Computed values

crystal; symmetry; case; functional; E_vac − E_CBM [eV]
SnGe₄S₄Te (112̄0); R3m; thickness t = 5.8 Å; DFT (r2SCAN); 4.12
B3 lithium chloride (110); -; thickness t = 7.7 Å; DFT-LDA; 1.97